r2SCAN+rVV10 shifted to the HSE06 gap run on TcH3C2O2Cl2 in No. 2 finished: 589 nm refractive index along an indicatrix axis inclined at 55° to b = 1.88, 589 nm refractive index along an indicatrix axis inclined at 35° to b = 2.12, index of refraction at 22° to the a-axis for a wavelength of 589 nm = 2.44